Calculated properties

Formula & Symmetry & Functional & Unscreened plasma frequency [eV] & √⟨v_F²⟩ [×10⁵ m/s] & ρλ [×10⁻¹⁶ Ω m²] & Minimum plasma energy ħω_p [eV] & Maximum plasma frequency [eV] & Resistivity × MFP along the best axis [×10⁻¹⁶ Ω m²] \\
\hline
Ti4RhIr2 & R-3m & DFT (r2SCAN) & 3.76 & 4.04 & 15.2 & 3.75 & 3.77 & 15.1 \\
Ba2Mg2Al15 & R-3m & DFT (r2SCAN) & 4.59 & 6.27 & 16.1 & 4.33 & 5.06 & 13.9 \\
monoclinic Sc4Zn2Ga5 & P2/m & DFT (r2SCAN) & 3.86 & 3.97 & 14.6 & 3.16 & 4.79 & 10.8 \\
orthorhombic SrFeGa4 & Pmma & DFT (r2SCAN) & 2.64 & 3.70 & 29.5 & 1.79 & 3.03 & 22.8 \\
Y5AlSn2 & I4/mcm & DFT (r2SCAN) & 1.81 & 2.44 & 40.9 & 1.65 & 1.88 & 39.6 \\
tetragonal Ni5GaSi & P4/mmm & DFT (r2SCAN) & 3.96 & 3.12 & 12.1 & 3.72 & 4.41 & 9.64 \\
orthorhombic Y3Sb2S & Immm & r²SCAN+rVV10 & 3.74 & 7.05 & 25.5 & 3.58 & 4.04 & 23.5 \\
monoclinic Ca3Cu3Si & C2/m & DFT (r2SCAN) & 3.25 & 4.37 & 22.0 & 2.11 & 3.86 & 16.7 \\